DFT (r2SCAN) run on MnGaN2 (space group Pna21), (100) surface finished: ionization potential (IP) = 4.24 eV
DFT (r2SCAN) run on CuAuO2 (space group R-3m) (remark: the magnetic order is undecided) finished: maximum local magnetic moment = 0.89 Bohr magnetons, net magnetization = 0.00 T, magnitude of the spin polarization at the Fermi level = 0.00 %, ferromagnetic stabilization energy relative to the lowest competing magnetic order = -1 meV per magnetic atom
hybrid DFT (HSE06) run on RbPt2IrSe6 (space group P63/mcm, hexagonal) finished: calculated minimum direct band gap = 2.10 eV
r2SCAN+rVV10 run on BiIn3Te4 (space group I4/mmm), (105) surface finished: surface energy = 0.41 J/m²
hybrid DFT (HSE06) run on InGaTiO5 (space group Pnma, orthorhombic) finished: calculated minimum direct band gap = 4.11 eV
DFT (r2SCAN) run on RbErS2 (space group R-3m, rhombohedral), (10-14) surface finished: surface energy = 0.41 J/m²
DFT (r2SCAN) run on Fe2Al3 (space group C2/m, monoclinic) finished: magnetization M = 0.00 μB/atom
r2SCAN+rVV10 run on Zn3Se2S (space group Cmc21, orthorhombic), (100) surface finished: ionization potential (IP) = 6.19 eV
DFT (r2SCAN) run on Tb2C2Te (space group C2/c) finished: volumetric mass density = 7.67 g/cm^3, energy relative to the most stable decomposition products = -41 meV/atom, D(E_F) = 0.20 per eV per atom
DFT (r2SCAN) run on CaIrSi (space group P4/nmm, tetragonal) finished: cell volume per atom = 19.7 Å³/atom
hybrid DFT (HSE06) run on Mg15OsBr6Cl26 (space group C2/m, monoclinic) finished: calculated E_g = 3.76 eV
DFT (r2SCAN) run on Cu5InSi2Se8 (space group P1), (1-11) surface finished: surface energy = 0.30 J/m²
r2SCAN+rVV10 run on Mg2GaAlAs2Te2 (space group Pm, monoclinic) finished: ΔE_f = -0.67 eV/atom
r2SCANh run on TaIrSi (space group F-43m, cubic) finished: magnetization M = 0.00 μB/atom
DFT (r2SCAN) run on Cu2AuBe2 (space group I4/mmm, tetragonal) (remark: with spin-orbit coupling) finished: energy relative to the most stable decomposition products = 42 meV/atom
DFT (r2SCAN) run on Cs6Cu3MnTa2Se4S8 (space group Fddd, orthorhombic) finished: cell volume per atom = 31.8 Å³/atom